crystal  space group  functional  result
ThNiSi  I4$_1$md  r2SCAN  EFG tensor eigenvalue V$_{zz}$ for Th -14.2 ×10²¹ V/m²; η$_Q$(Th) 0.11; size of the Th NMR quadrupolar coupling C$_Q$ 1065 MHz; position of the highest-frequency peak in the thorium NQR spectrum 319 MHz; EFG tensor eigenvalue V$_{zz}$ for Ni 7.74 ×10²¹ V/m²; η$_Q$(Ni) 0.04
In$_6$Sn$_2$Bi  C2/c  r2SCAN  EFG tensor eigenvalue V$_{zz}$ for Sn -5.95 ×10²¹ V/m²; η$_Q$(Sn) 0.67; EFG tensor eigenvalue V$_{zz}$ for Bi 6.07 ×10²¹ V/m²; η$_Q$(Bi) 0.49; size of the Bi NMR quadrupolar coupling C$_Q$ 62.0 MHz; position of the highest-frequency peak in the bismuth NQR spectrum 10.1 MHz
Cs$_4$CdBi$_2$  R-3m  r2SCAN+rVV10  EFG tensor eigenvalue V$_{zz}$ for Cd -26.7 ×10²¹ V/m²; η$_Q$(Cd) 0.00; EFG tensor eigenvalue V$_{zz}$ for Bi 40.7 ×10²¹ V/m²; η$_Q$(Bi) 0.00; size of the Bi NMR quadrupolar coupling C$_Q$ 415 MHz; position of the highest-frequency peak in the bismuth NQR spectrum 69.2 MHz
LiTl$_2$PuBr$_6$  P2$_1$/c  r2SCAN+U  EFG tensor eigenvalue V$_{zz}$ for Li -0.011 ×10²¹ V/m²; η$_Q$(Li) 0.90; size of the Li NMR quadrupolar coupling C$_Q$ 0.011 MHz; position of the highest-frequency peak in the lithium NQR spectrum 0.006 MHz; EFG tensor eigenvalue V$_{zz}$ for Tl -3.87 ×10²¹ V/m²; η$_Q$(Tl) 0.21
La$_3$Ni$_8$Rh  R-3m  r2SCAN  EFG tensor eigenvalue V$_{zz}$ for Rh -14.2 ×10²¹ V/m²; η$_Q$(Rh) 0.00
HfTa$_{14}$Nb  Cmmm  r2SCAN  EFG tensor eigenvalue V$_{zz}$ for Hf 3.60 ×10²¹ V/m²; η$_Q$(Hf) 0.40; size of the Hf NMR quadrupolar coupling C$_Q$ 293 MHz; position of the highest-frequency peak in the hafnium NQR spectrum 61.8 MHz; EFG tensor eigenvalue V$_{zz}$ for Nb 1.75 ×10²¹ V/m²; η$_Q$(Nb) 0.64
Hg$_2$As$_3$Br  C2/c  r2SCAN+rVV10  EFG tensor eigenvalue V$_{zz}$ for Br -5.41 ×10²¹ V/m²; η$_Q$(Br) 0.18; size of the Br NMR quadrupolar coupling C$_Q$ 40.4 MHz; position of the highest-frequency peak in the bromine NQR spectrum 20.3 MHz
Na$_2$Sc$_2$TcO$_6$  C2/m  r2SCAN  EFG tensor eigenvalue V$_{zz}$ for Na -0.84 ×10²¹ V/m²; η$_Q$(Na) 0.26; size of the Na NMR quadrupolar coupling C$_Q$ 2.12 MHz; position of the highest-frequency peak in the sodium NQR spectrum 1.07 MHz; EFG tensor eigenvalue V$_{zz}$ for Sc 3.10 ×10²¹ V/m²; η$_Q$(Sc) 0.19
RbTlSiTe2S  C2/m  r2SCAN+rVV10  EFG tensor eigenvalue V$_{zz}$ for Rb 2.77 ×10²¹ V/m²; η$_Q$(Rb) 0.50; size of the Rb NMR quadrupolar coupling C$_Q$ 8.94 MHz; position of the highest-frequency peak in the rubidium NQR spectrum 4.65 MHz; EFG tensor eigenvalue V$_{zz}$ for Tl -8.27 ×10²¹ V/m²; η$_Q$(Tl) 0.05
ZrTi$_2$In$_4$  I4/mmm  r2SCAN  EFG tensor eigenvalue V$_{zz}$ for Zr 7.48 ×10²¹ V/m²; η$_Q$(Zr) 0.00; size of the Zr NMR quadrupolar coupling C$_Q$ 31.8 MHz; position of the highest-frequency peak in the zirconium NQR spectrum 9.55 MHz; EFG tensor eigenvalue V$_{zz}$ for Ti -3.02 ×10²¹ V/m²; η$_Q$(Ti) 0.00
YRuAsO  P4/nmm  r2SCAN  EFG tensor eigenvalue V$_{zz}$ for Y 6.30 ×10²¹ V/m²; η$_Q$(Y) 0.00; EFG tensor eigenvalue V$_{zz}$ for Ru 4.80 ×10²¹ V/m²; η$_Q$(Ru) 0.00; size of the Ru NMR quadrupolar coupling C$_Q$ 53.4 MHz; position of the highest-frequency peak in the ruthenium NQR spectrum 16.0 MHz
KGaHfCl$_6$  P-31c  r2SCAN+rVV10  EFG tensor eigenvalue V$_{zz}$ for K 1.05 ×10²¹ V/m²; η$_Q$(K) 0.00; size of the K NMR quadrupolar coupling C$_Q$ 1.53 MHz; position of the highest-frequency peak in the potassium NQR spectrum 0.765 MHz; EFG tensor eigenvalue V$_{zz}$ for Ga 1.01 ×10²¹ V/m²; η$_Q$(Ga) 0.00